Zr5Si3N [P6_3/mcm] was studied in r2SCAN, where its nearest neighbours (Zr–N) equals 2.32 Å and its nearest neighbours (Zr–Si) equals 2.79 Å. Within r2SCAN+rVV10, C32H26CoF6N4O6 [P-1] is found to have an electrons per atom (filled shells, C 2p) of 2.6, a band centre from the valence band top (filled shells, C 2p) of -6.09 eV, an electrons per atom (filled shells, O 2p) of 4.8, a band centre from the valence band top (filled shells, O 2p) of -4.68 eV, an electrons per atom (filled shells, F 2p) of 5.0 and a band centre from the valence band top (filled shells, F 2p) of -7.34 eV. CaMgBr4 [P2/m] was studied in r2SCAN+rVV10 shifted to the HSE06 gap, where its onset of direct absorption at 1 per μm equals 5.41 eV, its calculated onset above band gap equals 0.17 eV, its onset of direct absorption at 10 per μm equals 6.20 eV, its direct absorption at 589 nm equals 0.00 per μm and its efficiency of an ideal solar cell 0.5 μm thick by direct absorption equals 0.0 %. Within r2SCAN+U, tetragonal strontium nickel molybdate is found to have an elastic constant (C11) of 240 GPa, an elastic constant (C12) of 85.0 GPa, an elastic constant (C13) of 123 GPa, an elastic constant (C33) of 236 GPa, an elastic constant (C44) of 51.4 GPa and an elastic constant (C66) of 78.3 GPa. RbK3Te2 [P-4m2] was studied in r2SCAN+SOC, where its r2SCAN gap with the coupling equals 2.34 eV. Within r2SCAN, Ba3Bi(BO3)3 [R-3] is found to have a formation energy of -2.7 eV per atom. Within r2SCAN, hexagonal lanthanum oxysulfide [P-3m1] is found to have an electron mass (in the ab plane) of 1.1 m_e and an electron mass (along c) of 1.2 m_e. Ba2SnGe3 [Fmmm] was studied in r2SCAN, where its unscreened plasma energy of free electrons equals 3.80 eV, its least unscreened plasma energy over polarisations equals 2.66 eV, its lowest plasmon equals 11.02 eV, its sunlight absorbed by an opaque piece equals 51 %, its daylight through a 10 nm film equals 41 % and its width of hyperbolic range equals 0.00 eV. RbCuHfSe2S [Cmcm] was studied in r2SCAN, where its quadrupole coupling size (Cu) equals 10.5 MHz, its highest NQR line (Cu) equals 5.52 MHz, its field gradient Vzz (Hf) equals 4.03 ×10²¹ V/m², its field gradient's asymmetry (Hf) equals 0.95, its quadrupole coupling size (Hf) equals 328 MHz and its highest NQR line (Hf) equals 63.6 MHz. Within r2SCAN, HfRhPtGa [I-4m2] is found to have a calculated band gap with spin-orbit coupling of 0.00 eV. YMgZn2 [Fm-3m] was studied in r2SCAN, where its states at the Fermi level per eV per atom of its element (Y 4d) equals 0.62 and its states at the Fermi level per eV per atom of its element (Zn 3d) equals 0.007. Ta2AuC [P6_3/mmc] was studied in r2SCAN, where its calculated band gap with spin-orbit coupling equals 0.00 eV. Within r2SCAN, Y2CuSn2 [C2/m] is found to have a states at Fermi level with spin-orbit coupling of 0.42 per eV per atom. Sc5Pt6Al [Immm] was studied in r2SCAN, where its mean Bader basin volume (Sc) equals 9.9 Å³, its mean Bader basin volume (Pt) equals 24.9 Å³ and its mean Bader basin volume (Al) equals 7.2 Å³. CaV2(PO4)2 [C2/c] was studied in r2SCAN+U shifted to the HSE06 gap, where its refractive index at long wavelengths equals 1.72, its electronic permittivity equals 2.94, its refractive index at 589 nm equals 1.74, its birefringence at long wavelengths equals 0.005, its birefringence at 589 nm equals 0.005 and its Abbe number equals 50. Within HSE06, Na3YbCl6 [R3] is found to have a calculated band gap of 3.7 eV. Within r2SCAN+U, BaMg30CoO32 [P4/mmm] is found to have an energy above hull of 86 meV/atom and a density of 3.82 g/cm³. Sr2MgIn2 [C2/m] was studied in r2SCAN, where its plasma frequency equals 3.02 eV, its rms Fermi velocity equals 3.70 ×10⁵ m/s, its resistivity times mean free path equals 22.1 ×10⁻¹⁶ Ω m², its lowest plasma frequency equals 2.64 eV, its highest plasma frequency equals 3.52 eV and its resistivity times mean free path along best axis equals 16.5 ×10⁻¹⁶ Ω m². Mn3Ru [Immm] was studied in r2SCAN, where its calculated band gap equals 0.0 eV. Cs2MgGeTe4 [I-42m] was studied in r2SCAN+rVV10, where its distance to the next valence band equals 0.00 eV. NbFeGe2 [P4/nmm] was studied in r2SCAN, where its net magnetic moment equals 0.0 μB per atom. Y8Ge3SeS4 [R-3m] was studied in r2SCAN, where its mean Bader charge (Y) equals 1.77 e, its mean Bader charge (Ge) equals -2.09 e, its mean Bader charge (Se) equals -1.53 e and its mean Bader charge (S) equals -1.58 e. CuAuI2 [Pm] was studied in r2SCAN+rVV10 shifted to the HSE06 gap, where its refractive index at 589 nm (at 38° from a) equals 2.46, its refractive index at 589 nm (along b) equals 2.60 and its refractive index at 589 nm (at 35° from c) equals 3.04. Within r2SCAN, La3PdIn11 [P4/mmm] is found to have a reflectance (450 nm) of 66 %, a reflectance (550 nm) of 72 %, a reflectance (633 nm) of 72 % and a reflectance (650 nm) of 71 %.